VW3 [No. 123]
functional: PBEsol
resistivity ρ at 300 K: 4.2 μΩ-cm

Nb3Al5 [No. 47]
functional: PBEsol
resistivity ρ at 300 K: 24.2 μΩ-cm